DFT results

[GGA-PBE] Pb3Ge2Sn in P3m1: density = 6.954 g/cm^3, avg. NN distance r_NN = 2.803 Å, cell length a = 4.590 Å, length of lattice vector c = 11.59 Å, Pb-site bond length averaged over the 4 nearest neighbours = 2.896 Å
[GGA-PBE] ceria (CeO2) in Fm-3m, under uniaxial strain of +2% in the [110] direction: density = 6.940 g/cm^3, avg. NN distance r_NN = 2.351 Å, shortest O–X distance (X in the first shell) = 2.351 Å, distance from O to its farthest first-shell neighbor = 2.397 Å, mean transverse normal strain = -0.669 %; vs experiment: unstrained CeO2 (fluorite, Fm-3m): density 7.216 g/cm³ (299 K, X-ray density)
[PBE+D3(BJ)] TaWS4 in P2/m: density = 7.615 g/cm^3, avg. NN distance r_NN = 2.434 Å, cell length a = 5.617 Å, cell parameter along the b axis = 3.252 Å, length of lattice vector c = 11.91 Å, angle between the a and c axes of the conventional cell = 98.89 degrees
[GGA-PBEsol] hexagonal Na3Sb: density = 2.750 g/cm^3, avg. NN distance r_NN = 3.102 Å, cell length a = 5.309 Å, length of lattice vector c = 9.437 Å, Sb-site bond length averaged over the 11 nearest neighbours = 3.287 Å; vs experiment: density 2.67 g/cm³ (hexagonal, calculated from crystal structure), a = 5.37 Å (hP8)